First-principles data

Within LAK with a full core hole on r2SCAN geometries, an O atom (neighbours In at 2.13 Å (which has 5 O), In at 2.15 Å (6 O), In at 2.16 Å (6 O)) in InGaZnO4 in a low-density amorphous state at 5.24 g/cm³ (quenched sample no. 2, free of defects, convolved with a 1 eV broadening function, energies calibrated on the observed peak of ZnO) (remark: such values missed their lab check; a learned potential made the glass) is found to have a photon energy at which the O K-edge absorption cross section first reaches 0.25 Mb of 531.33 eV, a centre of gravity of the oxygen K-edge X-ray absorption spectrum over 528–548 eV of 538.14 eV, an O K-edge NEXAFS peak position (1st of 3) of 533.3 eV, a position of the 2nd of 3 oxygen K-edge absorption peaks of 538.3 eV and a photon energy at the 3rd of 3 O K-edge absorption maxima of 543.8 eV.
Within r2SCAN with a full core hole, an O atom (neighbours Zn at 2.01 Å (which has 4 O), Zn at 2.04 Å (4 O), In at 2.09 Å (5 O), In at 2.12 Å (6 O)) in amorphous oxide with a metal composition of In:Ga:Zn = 5:1:6 (quenched sample no. 4, free of defects, convolved with a 1 eV broadening function, energies calibrated on the observed peak of ZnO) (remark: such values missed their lab check; a learned potential made the glass) is found to have a photon energy at which the O K-edge absorption cross section first reaches 0.25 Mb of 531.81 eV, a centre of gravity of the oxygen K-edge X-ray absorption spectrum over 528–548 eV of 538.83 eV, an O K-edge NEXAFS peak position (1st of 3) of 534.2 eV, a position of the 2nd of 3 oxygen K-edge absorption peaks of 539.6 eV and a photon energy at the 3rd of 3 O K-edge absorption maxima of 545.6 eV.
An O atom (of a hydroxyl; neighbours Zn at 2.03 Å (which has 5 O), Zn at 2.10 Å (4 O), In at 2.23 Å (5 O); H at 0.976 Å; 0.98 Å from the defect) at interstitial H (charge +1; as a hydroxyl; nearest metals Zn at 2.5 Å, Zn at 2.6 Å, In at 2.8 Å, Zn at 2.9 Å and Zn at 3.0 Å) in amorphous In-Ga-Zn oxide (In:Ga:Zn = 2:1:2) (1 eV broadening, energy scale calibrated to ZnO's measured peak) was studied in r2SCAN with half a core hole (remark: such values missed their lab check; a learned potential made the glass), where its photon energy at which the O K-edge absorption cross section first reaches 0.25 Mb equals 533.98 eV, its centre of gravity of the oxygen K-edge X-ray absorption spectrum over 528–548 eV equals 539.75 eV, its O K-edge NEXAFS peak position (1st of 2) equals 539.3 eV and its position of the 2nd of 2 oxygen K-edge absorption peaks equals 544.0 eV.
An O atom (neighbours Ga at 1.83 Å (which has 4 O), Zn at 1.92 Å (4 O), Zn at 1.95 Å (4 O)) in amorphous oxide with a metal composition of In:Ga:Zn = 1:1:2 (quenched sample no. 4, free of defects, convolved with a 1 eV broadening function, energies calibrated on the observed peak of ZnO) was studied in LAK with a full core hole on r2SCAN geometries (remark: such values missed their lab check; a learned potential made the glass), where its photon energy at which the O K-edge absorption cross section first reaches 0.25 Mb equals 532.09 eV, its centre of gravity of the oxygen K-edge X-ray absorption spectrum over 528–548 eV equals 538.38 eV and its position of the only O K-edge absorption peak equals 535.0 eV.
An O atom (of a hydroxyl; neighbours In at 2.23 Å (which has 6 O), In at 2.28 Å (6 O), In at 2.29 Å (6 O); H at 0.986 Å; 0.99 Å from the defect) at interstitial H (charge +1; as a hydroxyl; nearest metals In at 2.9 Å, In at 2.9 Å, In at 2.9 Å, In at 3.1 Å and In at 3.1 Å) in amorphous In2O3 (a-In2O3) (broadening width 1 eV, energies corrected to reproduce the experimental peak in ZnO) was studied in LAK with a full core hole on r2SCAN geometries (remark: such values missed their lab check; a learned potential made the glass), where its photon energy at which the O K-edge absorption cross section first reaches 0.25 Mb equals 533.52 eV, its centre of gravity of the oxygen K-edge X-ray absorption spectrum over 528–548 eV equals 539.04 eV and its position of the only O K-edge absorption peak equals 538.1 eV.
Within r2SCAN with a full core hole, an O atom (neighbours Ga at 1.89 Å (which has 4 O), In at 2.07 Å (4 O), In at 2.30 Å (6 O); 2.07 Å from the defect) at an O vacancy (charge +2; the missing O was bonded to 4 In; nearest metals In at 2.1 Å, In at 2.2 Å, In at 2.6 Å, In at 2.9 Å and In at 3.5 Å) in amorphous oxide with a metal composition of In:Ga:Zn = 2:1:1 (broadening width 1 eV, energies corrected to reproduce the experimental peak in ZnO) (remark: such values missed their lab check; a learned potential made the glass) is found to have a photon energy at which the O K-edge absorption cross section first reaches 0.25 Mb of 531.31 eV, a centre of gravity of the oxygen K-edge X-ray absorption spectrum over 528–548 eV of 537.96 eV, an O K-edge NEXAFS peak position (1st of 3) of 533.4 eV, a position of the 2nd of 3 oxygen K-edge absorption peaks of 536.9 eV and a photon energy at the 3rd of 3 O K-edge absorption maxima of 538.5 eV.
An O atom (neighbours Ga at 2.05 Å (which has 5 O), In at 2.11 Å (5 O), In at 2.24 Å (6 O), In at 2.29 Å (6 O)) in amorphous In-Ga-Zn oxide (In:Ga:Zn = 4:1:1) (defect-free, quenched sample 1, 1 eV broadening, energy scale calibrated to ZnO's measured peak) was studied in r2SCAN with a full core hole (remark: such values missed their lab check; a learned potential made the glass), where its photon energy at which the O K-edge absorption cross section first reaches 0.25 Mb equals 531.78 eV, its centre of gravity of the oxygen K-edge X-ray absorption spectrum over 528–548 eV equals 538.26 eV, its O K-edge NEXAFS peak position (1st of 2) equals 533.3 eV and its position of the 2nd of 2 oxygen K-edge absorption peaks equals 538.4 eV.
Within r2SCAN with a full core hole, an O atom (neighbours In at 2.10 Å (which has 5 O), In at 2.11 Å (6 O), In at 2.15 Å (6 O)) in amorphous oxide with a metal composition of In:Ga:Zn = 5:1:3 (quenched sample no. 1, free of defects, convolved with a 1 eV broadening function, energies calibrated on the observed peak of ZnO) (remark: such values missed their lab check; a learned potential made the glass) is found to have a photon energy at which the O K-edge absorption cross section first reaches 0.25 Mb of 531.22 eV, a centre of gravity of the oxygen K-edge X-ray absorption spectrum over 528–548 eV of 538.20 eV, an O K-edge NEXAFS peak position (1st of 4) of 532.8 eV, a position of the 2nd of 4 oxygen K-edge absorption peaks of 534.5 eV, a photon energy at the 3rd of 4 O K-edge absorption maxima of 537.4 eV and a location of the 4th of 4 maxima in the O K-edge absorption cross-section of 544.6 eV.